DFT results

At the r2SCAN+rVV10 level, the reaction O-H* + (O)2SiCl2* → (O)3SiCl* + HCl (later ligand exchange; following O-H* + SiCl4 → O-SiCl3* + HCl and then O-H* + O-SiCl3* → (O)2SiCl2* + HCl; the grafted Si is bonded to two O of the surface) on amorphous SiO2 with 4.1 OH per nm² (1.45 nm² cell) (remark: one patch of a glass that a learned potential made) shows a H-Cl distance at the transition state (a bond that the reaction forms) of 1.69 Å, a Si-O distance at the transition state (a bond that the reaction forms) of 1.80 Å, a O-H distance at the transition state (a bond that the reaction breaks) of 1.09 Å, a Si-Cl distance at the transition state (a bond that the reaction breaks) of 2.50 Å and a lower bound on the transition state's imaginary frequency of 230 cm-1.

At the r2SCAN+rVV10 level, the reaction Cl* + H* → HCl(g) (recombinative desorption; both atoms leave one Ge atom) with both atoms from the first of two neighbouring top atoms that aren't dimerised (GeH-Cl and GeH-H) on H-terminated Ge(001)-(2×1) except at the reaction site (2.56 nm² slab cell) shows a H-Cl distance at the transition state (a bond that the reaction forms) of 1.57 Å, a Ge-H distance at the transition state (a bond that the reaction breaks) of 1.71 Å, a Ge-Cl distance at the transition state (a bond that the reaction breaks) of 2.68 Å and a lower bound on the transition state's imaginary frequency of 673 cm-1.